Calculations on W3TiMgN6 [P1, No. 1] with r2SCAN yield an energy of formation of -1.04 eV/atom.

Calculations on Ga7ZnTe8 [R3m, No. 160] with r2SCAN yield an energy above competing phases of 52 meV/atom and a states at Fermi level of 0.20 per eV per atom.